## GeMoPd (#189)
PET-OMAD-S (machine-learned potential) results
shear modulus (Hill average): 76.09 GPa
Young's modulus (Hill average): 203.4 GPa
elastic constant C11: 297.6 GPa
elastic constant C12: 155.8 GPa
elastic constant C13: 171.4 GPa
elastic constant C33: 278.4 GPa

## Ni2Si (Fm-3m)
SevenNet-l3i5 (machine-learned potential) results
shear modulus (Hill average): 48.88 GPa
Young's modulus (Hill average): 132.4 GPa
elastic constant C11: 205.8 GPa
elastic constant C12: 123.6 GPa
elastic constant C44: 54.92 GPa
measured: Ni2Si (Pnma): Young's modulus = 160.88 GPa